Computed values

At the r2SCAN+rVV10 level, tricarbonyl(trimethylenemethane)ruthenium adsorbed on a full inhibitor layer of trimethoxy(propyl)silane (bound by Si(nPr)(OMe)3 + H* → SiC5H13O2* + CH4O; 2.3 per nm²), less one molecule per cell, on hydroxylated m-ZrO$_2$($\bar{1}$11) surface (4.5 bridging OH/nm²) (1.33 nm² cell) (remark: not checked against measurements) shows an energy change on adsorption of the intact molecule (negative if bound) of -1.11 eV.
At the HSE06 ΔSCF on r2SCAN+rVV10 geometries level, a surface N atom (bonded to H and 3 Al; donating an H bond to N; 1.8 Å below the surface's top heavy atom; one of 6 alike) of (NH$_2$ + H)/AlN(10$\bar{1}$0) (one Al-NH$_2$ bond per top Al, one N-H bond per top N) (remark: its lab check passed, but had no case like this) shows a N 1s BE (vs. E$_{vac}$, one-point calibration to experiment) of 401.90 eV and a N 1s CLS relative to the substrate component of 0.96 eV.
At the transition-state theory on r2SCAN+rVV10 level, MoO2Cl2 adsorbed on a full inhibitor layer of trimethoxy(phenyl)silane (bound by SiPh(OMe)3 → SiC8H11O2* + CH3O*; 1.1 per nm²), less one molecule per cell, on clean TiN(100) surface (1.78 nm² cell) (remark: not checked against measurements; with estimated vibrations) shows an Arrhenius desorption activation energy of the intact molecule at 400 °C of 5.03 eV, a log10 of the pre-exponential factor for molecular desorption in s⁻¹ at 400 °C of 19.1, a log10 of the molecular desorption rate constant in s⁻¹ at 250 °C of -29.4, a log10 of the molecular desorption rate constant in s⁻¹ at 400 °C of -18.5 and a log10 of the molecular desorption rate constant in s⁻¹ at 550 °C of -11.7.
According to B2GP-PLYP-D3(BJ)//ωB97X-D3(BJ), the gas-phase dissociative ionization e⁻ + GaMe2(AsH3) → GaMe2⁺ + AsH3 + 2 e⁻ (remark: not checked against measurements) has a 0 K thermochemical limit for the reaction of 6.12 eV.
According to r2SCAN, Al segregant at the Σ11 (113)[1$\bar{1}$0] STGB in fcc Ir (most stable site, one solute atom per 0.86 nm²) has a solute-to-nearest-Ir distance for the Al solute of 2.52 Å, a Q$_{Bader}$(Al solute) of 2.29 e and a V$_{Vor}$(Al solute) of 14.5 Å^3.
According to r2SCAN, wurtzite Al$_{0.67}$Sc$_{0.33}$N with 2.08% Ti on the cation sublattice and 2.08% C on the anion sublattice (stress-free, one quasi-random Al31Sc16TiCN47 cell, lowest unconstrained path found for polarization reversal in 48 formula units) (remark: not checked against measurements) has an energy barrier for polarization reversal of 57.7 meV per formula unit.
According to ωB97M-V/SMD//B3LYP-D4 with no outer waters, the aqueous conversion of [In(H2O)6]³⁺ (octahedral, singlet) to [In(H2O)8]³⁺ (square antiprismatic, singlet) (balanced by liquid water) (remark: not checked against measurements) has a ΔG° at 25 °C of 23.5 kJ/mol.
According to ωB97M-V//ωB97X-D3(BJ), the gas-phase dissociation ZrCl4(SMe2)⁻ → ZrCl3(SMe2) + Cl⁻ (remark: not checked against measurements) has an E$_{diss}$ at 0 K of 2.57 eV.
According to ωB97M(2)//PBE0-D3(BJ), the gas-phase reaction Ru(MeCp)2 → Ru(cyclo[C(CH2)CHCHCHCH])(MeCp) + H (remark: not checked against measurements) has a heat of reaction, ΔH, at 298 K of 386.9 kJ/mol.
According to HSE06 on r2SCAN geometries, an H atom (neighbours Zn at 1.76 Å (which has 4 O), Zn at 1.80 Å (4 O); nearest O at 2.29 and 2.41 Å) with the most spin in its sphere at interstitial H (charge 0; as H on metal; nearest metals Zn at 1.8 Å, Zn at 1.8 Å, Zn at 2.4 Å, Zn at 3.0 Å and Zn at 3.1 Å) in indium zinc oxide (amorphous, 1 In per 3 Zn) (remark: a learned potential made the glass; the structure isn't a minimum in HSE06; this form is never the stable one in HSE06) has an isotropic hyperfine coupling a$_{iso}$(¹H) of 808 MHz, a principal hyperfine parameter A$_{ii}$ of ¹H (smallest in magnitude) of 804 MHz, an intermediate-magnitude principal value of the ¹H hyperfine tensor of 807 MHz and a principal ¹H hyperfine coupling constant of greatest magnitude of 813 MHz.
According to ωB97M-V/SMD//B3LYP-D4, the aqueous cleavage of the As-O bond of As(OH)2-OAs(OH)2 (a cluster model of the native oxide of a III-V compound of As) by F⁻ (3 further explicit waters, etchant at 1 mol/L, associative path) (remark: this method missed its lab check) has a G(reactant complex) − G(separated reactants) at 25 °C of 16.2 kJ/mol, a Gibbs free energy of the intermediate (adduct) relative to the separated reactants at 25 °C of 54.5 kJ/mol, a ΔG$_{TS2}$ relative to the free reactants (As-O breaking, T = 25 °C) of 63.3 kJ/mol and a ΔG$_{PC}$ relative to isolated reactants (T = 25 °C) of 36.1 kJ/mol.
At the r2SCAN+rVV10 level, the reaction O-H* + Ru(tmm)(CO)3 → O-Ru(CO)3(tmm·H)* (Ru(tmm)(CO)3 = tricarbonyl(trimethylenemethane)ruthenium) at a full inhibitor layer of aniline (bound by aniline + OH* → C6H6N* + H2O; 3.8 per nm²), less one molecule per cell, on disordered RuO2 layer on Ru(0001), with 3.8 OH per nm² (a model of ruthenium's native oxide) (1.57 nm² cell) (remark: one patch of a glass that a learned potential made) shows a transition-state H–C distance (reacting atoms) of 1.35 Å, a transition-state Ru–O distance (reacting atoms) of 2.14 Å, a transition-state O–H distance (reacting atoms) of 1.22 Å and a transition-state Ru–C distance (reacting atoms) of 3.29 Å.